Simulation summary

FeNi5P (P4/mmm) / GAM / density of states within about 0.4 eV of the Fermi level 0.551 states/eV per atom / spin polarisation near the Fermi level -34.11 % / largest spin moment on one atom 3.249 μB
Sc3In2Al2N7 (R3m, No. 160), O_N (site 7 of 7), O doping level: 3.57% / HSE06 / theoretical widest gap near the Fermi level 1.950 eV / theoretical gap between filled and empty levels 0.000 eV
Cs3RbPd2H4 (Amm2, No. 38) / N12 / theoretical band gap 1.15 eV
SrCuAs (P6_3/mmc, No. 194), (11-20)-oriented surface, thickness t = 8.4 Å / LDA (remark: doubtful: it includes the strain energy of another functional's geometry) / surface energy 1.03 J/m²
stannite-type copper zinc germanium selenide, Sn_Zn, 1/4 substitution / MS0 / theoretical gap between filled and empty levels 0.000 eV
Ta3Ag2, slab model of the (110) surface, ~7 Å thick, outermost Ag replaced by Au / HSE06 (remark: doubtful) / density of states within about 0.2 eV of the Fermi level 0.513 states/eV per atom
Y2CoAl (P4/mmm) / r2SCAN / density of states within about 0.4 eV of the Fermi level 0.479 states/eV per atom / spin polarisation near the Fermi level 16.13 % / largest spin moment on one atom 1.567 μB
TaNiGa (I4mm) / r2SCAN-L (remark: doubtful: it includes the strain energy of another functional's geometry) / formation energy -0.27 eV per atom
CdHg2Se2Te (Cmc21) / HSE06 / theoretical smallest direct gap 0.459 eV
Ag9Al2Sn (P4/mmm, No. 123), neutral Vac_Ag (site 2 of 4), relative to the pure elements, supercell of 24 atoms / WC (remark: doubtful: it includes the strain energy of another functional's geometry) / formation energy 1.06 eV
La5NO2Se2S2 (C2/m, No. 12) / r2SCAN / volume 22.9 Å³ per atom
Zr2TiSi2 (P4/mbm, No. 127), (100)-oriented surface, thickness t = 3.4 Å / PBEsol / work function 3.71 eV